| Compound | Symmetry | Method | Result |
|---|---|---|---|
| KRuIO₆ | P312, trigonal | DFT-r2SCAN | magnitude of ms(Ru) with SOC 1.15 μ_B; net μ_spin (SOC) 2.00 μB per formula unit |
| NpHCl₅ | C2/c, monoclinic | r2SCAN+rVV10 | magnitude of ms(Np) with SOC 2.68 μ_B; net μ_spin (SOC) 2.88 μB per formula unit |
| YHfFe₄ | F4̄3m, cubic | DFT-r2SCAN | magnitude of ms(Y) with SOC 0.48 μ_B; magnitude of ms(Hf) with SOC 0.83 μ_B; magnitude of ms(Fe) with SOC 2.52 μ_B; net μ_spin (SOC) 7.05 μB per formula unit |
| Cu3AmTe3 | R-3 | DFT-r2SCAN | magnitude of ms(Am) with SOC 6.16 μ_B; net μ_spin (SOC) 6.03 μB per formula unit |
| CmTeF | P4/nmm | DFT-r2SCAN | size of the spin moment μS per curium atom with spin-orbit interaction included 6.44 μ_B |
| HfFe | Pm-3m | DFT-r2SCAN | magnitude of ms(Fe) with SOC 0.90 μ_B |
| V₄Ru₃Ir | Pmmm, orthorhombic | DFT-r2SCAN | magnitude of ms(Ru) with SOC 0.21 μ_B; magnitude of ms(Ir) with SOC 0.16 μ_B; net μ_spin (SOC) 4.20 μB per formula unit |
| TiTaNb | P3m1, trigonal | DFT-r2SCAN | magnitude of ms(Ti) with SOC 0.33 μ_B |
| CsKEu₂Sb₂ | P4mm, tetragonal | r2SCAN+rVV10 | magnitude of ms(Eu) with SOC 6.88 μ_B; net μ_spin (SOC) 13.96 μB per formula unit |
| K2Np3SnS8 | R3m | r2SCAN+rVV10 | magnitude of ms(Np) with SOC 2.74 μ_B |
| PuCuIn₅ | P4/mmm, tetragonal | DFT-r2SCAN | magnitude of ms(Pu) with SOC 5.08 μ_B |
| CuCdPtO₄ | Imma, orthorhombic | r2SCAN+U | magnitude of ms(Cu) with SOC 0.68 μ_B |
| ZrRh2Pt8 | C2/m | DFT-r2SCAN | magnitude of ms(Rh) with SOC 0.48 μ_B; magnitude of ms(Pt) with SOC 0.11 μ_B; net μ_spin (SOC) 1.75 μB per formula unit |
| mottramite (lead copper vanadate hydroxide) | - | r2SCAN+U | magnitude of ms(Cu) with SOC 0.72 μ_B |
| Li₅OsO₅ | C2/m, monoclinic | DFT-r2SCAN | magnitude of ms(Os) with SOC 1.18 μ_B |
| half-Heusler MnPdSb | F-43m | DFT-r2SCAN | magnitude of ms(Mn) with SOC 4.18 μ_B; net μ_spin (SOC) 4.21 μB per formula unit |
| MnCr₂GeTe₆ | R3, rhombohedral | r2SCAN+rVV10 | magnitude of ms(Mn) with SOC 3.95 μ_B; magnitude of ms(Cr) with SOC 3.24 μ_B; magnitude of ms(Te) with SOC 0.18 μ_B; net μ_spin (SOC) 9.51 μB per formula unit |
| Fe3Pt12Ga | P4/mmm | DFT-r2SCAN | magnitude of ms(Fe) with SOC 3.60 μ_B |
| Y₂CoIr₃P₄ | P4̄m2, tetragonal | DFT-r2SCAN | magnitude of ms(Co) with SOC 1.20 μ_B |
| RbCuPa₂S₅ | I4/mcm, tetragonal | DFT-r2SCAN | magnitude of ms(Pa) with SOC 0.72 μ_B; net μ_spin (SOC) 1.83 μB per formula unit |
| WFePt₂ | P4/mmm, tetragonal | DFT-r2SCAN | magnitude of ms(Fe) with SOC 3.27 μ_B; magnitude of ms(Pt) with SOC 0.19 μ_B |
| MnSn(PO₄)₂ | P2₁/m, monoclinic | r2SCAN+U | magnitude of ms(Mn) with SOC 4.17 μ_B |
| Cs2Bi2USe6 | C2/m | r2SCAN+rVV10 | magnitude of ms(U) with SOC 1.85 μ_B |
| CsMgUBr6 | P-31c | r2SCAN+U | magnitude of ms(U) with SOC 2.68 μ_B; net μ_spin (SOC) 2.90 μB per formula unit |